formula & symmetry & functional & result \\
\hline
ZrMoP & P$\bar{6}$2m, No. 189 & r²SCAN with the coupling to phonons & Sommerfeld coefficient γ in r2SCAN, with any correction for spin-orbit coupling 3.48 mJ/(mol K²) \\
Sr2N & R-3m & r²SCAN with the coupling to phonons & Sommerfeld coefficient γ in r2SCAN, with any correction for spin-orbit coupling 2.20 mJ/(mol K²) \\
Nb$_4$ZnSi & P4/mcc, No. 124 & r²SCAN with the coupling to phonons & Sommerfeld coefficient γ in r2SCAN, with any correction for spin-orbit coupling 14.17 mJ/(mol K²) \\
HfTi2N3 & Immm & Eliashberg theory (on r²SCAN's linear response, with PBEsol's spin-orbit correction) & Sommerfeld coefficient γ in r2SCAN, with any correction for spin-orbit coupling 10.14 mJ/(mol K²); superconducting temperature by anisotropic Eliashberg theory in r2SCAN, with any correction for spin-orbit coupling 11.5 K; electron-phonon coupling λ 0.81; superconducting temperature by isotropic Eliashberg theory 11.1 K; spread of the superconducting gap over the Fermi surface in r2SCAN, with any correction for spin-orbit coupling 44 %; London penetration depth without defects in r2SCAN, with any correction for spin-orbit coupling 38 nm \\